First-principles data

crystal, symmetry, theory, computed G0W0 band gap without excitonic effects [eV]
CaCl3Rb, R-3c, "G₀W₀@r2SCAN, before the exciton", 8.63
K2Mg2Si2O7, P-31m, "G₀W₀@r2SCAN, before the exciton", 8.67
ZrGe2O6, P-31m, "G₀W₀@r2SCAN, before the exciton", 5.89
AlBa3ClS4, Pnma, "G₀W₀@r2SCAN, before the exciton", 5.05
K2O5Zr2, Pnna, "G₀W₀@r2SCAN, before the exciton", 6.34